First-principles data

Calculations on Si diffusion along the Σ19 (331)[1-10] symmetric tilt grain boundary in fcc Al with RPBE (remark: the same calculation in r2SCAN missed its lab check) yield a relative energy of substitutional Si, referenced to the most stable Si state there of 0.00 eV, an energy difference between the substitutional Si–vacancy pair on Al sites and the most stable state of Si there of 0.39 eV and a relative stability of the Si interstitial/interstitialcy (energy above the lowest-energy Si state there) of 0.09 eV.